DFT results

rhombohedral Ge1 Si3 in R-3m was studied in r2SCAN+rVV10, where its bulk modulus K equals 92 GPa.
Within the study of a defect in HSE06 (with r2SCAN+rVV10's lattice and size correction), the hydrogen interstitial (H(i)) in tetragonal Al1 Cu2 Ga1 Te4 in I-4 is found to have a HSE06 donor ionization energy of 1.08 eV, a HSE06 acceptor ionisation energy of the defect, measured from the top of the valence band of 0.62 eV, a HSE06 depth of the defect's deepest level from the nearer band edge of 0.62 eV and a formation energy of interstitial H⁺ at the valence band maximum (HSE06, relative to H2 gas) of 1.56 eV.
InAlO3 in P63/mmc was studied in r2SCANh, where its ΔE_f equals -2.6 eV/atom.
Within r2SCAN+rVV10, the (001) surface plane of monoclinic Cu4 S20 Sc10 Tl5 in P2/m is found to have a surface formation energy of 0.2 J m⁻².
Within r2SCAN+U, rhombohedral Mg3 Mn3 O16 V4 in R32 is found to have a ΔE_f of -2.5 eV/atom.
Within r²SCAN, monoclinic As1 Be1 Ge1 P1 in Cc is found to have a theoretical direct gap E_g^dir of 1.39 eV.
The (010) surface plane of orthorhombic Fe1 Hf1 Si2 in Pbam was studied in r²SCAN, where its surface formation energy equals 2.1 J m⁻².
trigonal C3HB2N2 in P-3m1 was studied in r2SCAN+rVV10, where its ΔE_f equals -0.7 eV/atom.
Within HSE06, tetragonal Ga1 K1 Po2 in I4/mcm is found to have a volume per atom of 35 A^3/atom.
Y5Rh2Pt2 in Pnma was studied in r2SCAN+rVV10, where its volume per atom equals 22 A^3/atom.
Within HSE06, V2O5 in Pmmn is found to have a ΔE_f of -2.4 eV/atom. Experimentally, it has a formation enthalpy of -1552 kJ/mol (298 K).
Within r²SCAN, the (001) surface plane of monoclinic C5 Mn10 Zn2 in C2/m is found to have a surface formation energy of 1.6 J m⁻².
Cu5As2 in R-3m was studied in r²SCAN, where its crystallographic density D_x equals 7.11 g/cm^3, its decomposition energy ΔE_d (compound minus competing phases) equals 80 meV per atom, its cohesive energy per atom equals 3.53 eV/atom and its density of states at the Fermi energy equals 0.40 per eV per atom. Experimentally, Cu5As2 (koutekite) has a density of 8.437 g/cm³ (from X-ray cell).
Sc6Hf2N7 in P4332 was studied in r²SCAN, where its crystallographic density D_x equals 6.55 g/cm^3, its decomposition energy ΔE_d (compound minus competing phases) equals 22 meV per atom, its cohesive energy per atom equals 6.72 eV/atom and its density of states at the Fermi energy equals 0.21 per eV per atom.
Y2HfN3 in P-3m1 was studied in r²SCAN, where its crystallographic density D_x equals 8.22 g/cm^3, its decomposition energy ΔE_d (compound minus competing phases) equals 9 meV per atom, its cohesive energy per atom equals 6.80 eV/atom and its density of states at the Fermi energy equals 0.18 per eV per atom.
The (110) surface plane of monoclinic O15 Ti8 in C2/m was studied in r²SCAN, where its surface formation energy equals 0.8 J m⁻².
Within r²SCAN, TiV7C8 in Fm-3m is found to have a volume per atom of 9 A^3/atom.
Within r²SCAN, CsSrRu4As4 in P4/mmm is found to have a decomposition energy ΔE_d (compound minus competing phases) of -9 meV per atom.
rhombohedral As2 Ba6 Ca2 Te5 in R-3m was studied in r2SCAN+rVV10, where its volume per atom equals 40 A^3/atom.
Cs10LiBiCu4Nb4Te20 in C2 was studied in r2SCAN+rVV10, where its volume per atom equals 39 A^3/atom.
monoclinic Ag7 N16 P8 Rh1 in P2 was studied in r2SCANh (remark: the magnetic order is undecided), where its largest atomic magnetic moment equals 1.43 μ_B, its saturation magnetization equals 0.00 T and its lowest energy among non-FM spin configurations, referenced to FM equals -1 meV per magnetic atom.
FeSi-type chromium monogermanide was studied in PBEsol, where its magnetic moment equals 0.4 μB per atom.
orthorhombic Be1 Cd1 S2 in Pna2_1 was studied in HSE06, where its theoretical direct gap E_g^dir equals 3.64 eV and its theoretical band gap including spin-orbit coupling equals 3.62 eV.
Within r²SCAN, orthorhombic Cu6 Ga6 Ti1 in Immm is found to have a magnetic moment of 0.0 μB per atom.